First-principles data

At the HSE06 (partly with r2SCAN force constants) + T-matrix and Boltzmann transport level, the Y_{Si} defect in β-silicon carbide (1 × 10²⁰ cm⁻³ neutral defects, each with 1 unpaired spin) (remark: the same calculation in r2SCAN missed its lab check; leaves out scattering by the defect's spin or reorientation; may not be converged in the phonon mesh; from a small supercell, whose images affect the defect strongly) shows a lattice thermal conductivity at 300 K (with only the defect's mass change) of 246 W/(m K) and a lattice thermal conductivity at 300 K (with only the defect's force-constant change) of 224 W/(m K).
At the PBEsol (partly with r2SCAN force constants) + T-matrix and Boltzmann transport level, the Ce_{Al} defect in aluminum nitride (uncharged, 1 unpaired spin per defect, 1×10^20 defects per cm³, mean over directions) (remark: the same calculation in r2SCAN missed its lab check; leaves out scattering by the defect's spin or reorientation; sensitive to a small gap between the defect's levels) shows a lattice thermal conductivity at 300 K (with only the defect's mass change) of 122 W/(m K) and a lattice thermal conductivity at 300 K (with only the defect's force-constant change) of 149 W/(m K).